First-principles data

| crystal | case | method | remark | reaction barrier relative to the initial structure of the pathway [eV] | ETS (relative to separated reactants) [eV] |
|---|---|---|---|---|---|
| α-quartz SiO2(0001) with 9.7 F per nm² | etch step (*O)2SiF2 + HF(g) + NH3(g) → (*O)SiF3 + *OH + NH3(g) (HF breaking the Si-O back bond, with NH3 as the proton's relay), 1.44 nm² cell | HSE06-D3(BJ)//r²SCAN+rVV10 with a CCSD(T) cluster correction | r2SCAN+rVV10 missed its lab check on barriers; a barrierless path may exist; a higher saddle may lie on the way; the saddle covers only a later part of the step | 0.26 | -0.39 |